First-principles data

monoclinic C2H6CdCl2N10 [P21/c]
functional: r2SCAN+rVV10
elastic constant (C11): 28.7 GPa
elastic constant (C12): 12.6 GPa
elastic constant (C13): 16.6 GPa
elastic constant (C22): 50.1 GPa
elastic constant (C23): 23.5 GPa
elastic constant (C33): 38.3 GPa

BiRuO4 [Cmcm]
functional: r2SCAN
elastic constant (C44): 17.0 GPa
elastic constant (C55): 90.2 GPa
elastic constant (C66): 65.2 GPa